DFT results

| compound | symmetry | system | functional | strain normal to the (11-20) plane [%] |
|---|---|---|---|---|
| rhombohedral Zn3CdS2Se2 | R3m | -1.2% (11-20) biaxial strain | DFT (r2SCAN) | 1.034 |
| trigonal Zn3SSeTe | P3m1 | -3% (11-20) biaxial strain | DFT (PBE) | 2.730 |
| rhombohedral ordered In0.25Ga0.75P | R3m | +1.6% (11-20) biaxial strain | DFT (PBEsol) | -0.875 |
| ZnO | - | -3% (11-20) biaxial strain | DFT (PBE) | 3.430 |
| wurtzite MgTe | - | +1.6% (11-20) biaxial strain | DFT (PBE) | -1.476 |
| γ-Nb5Si3 | - | -2% (11-20) biaxial strain | DFT (PBEsol) | 1.572 |
| rhombohedral Hf4C3N | R-3m | +2.4% (11-20) biaxial strain | DFT (PBEsol) | -1.112 |
| In2Ga3AlN6 | P3m1 | +0.8% biaxial strain in the (11-20) plane | DFT (PBE) | -0.529 |
| rhombohedral SnPb4S4Se | R3m | -2.4% (11-20) biaxial strain | DFT (PBE) | 1.845 |
| trigonal VNbTiN3 | P3m1 | -1.6% (11-20) biaxial strain | DFT (PBE) | 0.929 |
| trigonal Zn3BeS4 | P3m1 | -1% (11-20) biaxial strain | DFT (r2SCAN) | 0.805 |
| wurtzite GaN | P63mc | -1.2% biaxial strain in the (11-20) plane | DFT (PBE) | 0.751 |
| hexagonal ordered TiSi0.5Ge0.5 | P-6m2 | -2% (11-20) biaxial strain | DFT (PBEsol) | 3.377 |
| AgPd | P3m1 | +2.4% biaxial strain in the (11-20) plane | DFT (PBE) | -1.921 |
| trigonal PbSiGe2 | P3m1 | -1% (11-20) biaxial strain | DFT (PBEsol) | 0.969 |
| CoZnTe2 | P3m1 | +0.75% biaxial strain in the (11-20) plane | DFT (PBE) | -0.689 |